crystal  case  theory  result
first transition state for Ga–Sb bond cleavage in GaCl₂(H₂O)-SbH₂ (GaSb cluster model) by H₃PO₄ in water  3 further explicit waters, etchant at 1 mol/L, a path on which the metal first binds the new group; at this point: Ga-O forms, Ga-O breaks and 2 H transfers  B3LYP-D4/C-PCM  distance between the central Ga and the leaving Sb 2.621 angstrom; magnitude of the imaginary frequency ν‡ 621 cm-1; forming Ga–O bond distance 2.560 angstrom; angle of the bond being formed to the leaving-group bond 82 deg
the first intermediate in the aqueous cleavage of the Ga-Sb bond of Ga(OH)2(H2O)-SbH2 (a cluster model of GaSb) by HBr  3 further explicit waters, etchant at 1 mol/L, its parts already together, a path on which the metal first binds the new group; at this point: with the bond whole and a new group other than water on the metal  B3LYP-D4/C-PCM  distance between the central Ga and the leaving Sb 2.626 angstrom; Ga–Br bond distance (new bond) 2.420 angstrom; angle between the newly formed bond and the leaving-group bond 118 deg